First-principles data

α-PbO$_2$, Sc$_{\mathrm{Pb}}$ defect, 1 out of 8 by rVV10 (remark: doubtful: it includes the strain energy of another functional's geometry) => ΔE$_{sub}$ -5.26 eV
GaSb, Pt$_{\mathrm{Ga}}$ defect, 1 out of 16 by HSE06 (remark: doubtful) => ΔE$_{sub}$ 1.13 eV
In$_6$Ga$_2$As$_5$Sb$_3$ (space group Cm), Sn$_{\mathrm{Sb}}$ defect (site 2 of 3), 1 out of 6 by LDA (remark: doubtful: it includes the strain energy of another functional's geometry) => ΔE$_{sub}$ 0.70 eV
AgIn5S4Se4 (space group P-42m), N substituting for Se, 1 in 8 by vdW-DF2 (remark: doubtful: it includes the strain energy of another functional's geometry) => ΔE$_{sub}$ 2.92 eV
Bi$_2$Sb$_2$SeTe$_5$ (space group C2/m), Mn$_{\mathrm{Bi}}$ defect, 1 out of 6 by MACE-MPA-0+D3(BJ) (machine-learned potential) => ΔE$_{sub}$ 0.27 eV
LaCrOSe$_2$ (space group C2/m), Sn$_{\mathrm{Cr}}$ defect (12-fold site), 1 out of 6 by GGA-PBEsol => ΔE$_{sub}$ 1.18 eV
Ti$_3$Pd$_5$ (space group P4/mmm), vanadium at the Pd position (next to 5 Pd and 5 Ti), 1 out of 20 by r2SCAN+D3(BJ) => ΔE$_{sub}$ 1.25 eV
full-Heusler MnCo$_2$Sn, Na$_{\mathrm{Sn}}$ defect, 1 out of 8 by SevenNet-0 (machine-learned potential) => ΔE$_{sub}$ 2.44 eV